DFT results

1. Mn3TiO6 (R3), transition: Curie: r2SCAN+U fit to orders, Monte Carlo Curie temperature by the fit to orders 127 K
2. trigonal CrKO₈S₂ (P3̄, #147): r2SCAN+U fit to orders, Monte Carlo Curie temperature by the fit to orders 4 K
3. triclinic F₆MgV (P1̄, #2): r2SCAN+U fit to orders, Monte Carlo Curie temperature by the fit to orders 2 K
4. CrWO4 (Cmmm): r2SCAN+U fit to orders, Monte Carlo Curie temperature by the fit to orders 149 K
5. orthorhombic Fe₂MnO₄ (Imma, #74), transition: Curie: r2SCAN+U fit to orders, Monte Carlo Curie temperature by the fit to orders 807 K; vs measured: Fe2MnO4 (spinel, Fd-3m): Curie temperature = 555 K (polycrystal, slowly cooled and annealed)
6. Ac4NiMn3O12 (R-3): r2SCAN+U fit to orders, Monte Carlo Curie temperature by the fit to orders 443 K
7. tetragonal MnNbO₄ (I4₁md, #109), transition: Curie: r2SCAN fit to orders, Monte Carlo Curie temperature by the fit to orders 87 K
8. orthorhombic ClCrSe (Pmmn, #59), transition: Curie: r2SCAN+rVV10 fit to orders, Monte Carlo Curie temperature by the fit to orders 158 K
9. rhombohedral F₆NiRh (R3̄, #148): r2SCAN+U fit to orders, Monte Carlo Curie temperature by the fit to orders 55 K
10. LuO₃V perovskite: r2SCAN fit to orders, Monte Carlo Curie temperature by the fit to orders 97 K
11. CrI3 (R-3): r2SCAN+rVV10 fit to orders, Monte Carlo Curie temperature by the fit to orders 79 K; vs measured: CrI3 (phase not stated): Curie temperature = 45 K (two-dimensional, atomically thin layer)
12. tetragonal F₄Li₂Mn₃O₂ (P4̄m2, #115), transition: Curie: r2SCAN+U fit to orders, Monte Carlo Curie temperature by the fit to orders 77 K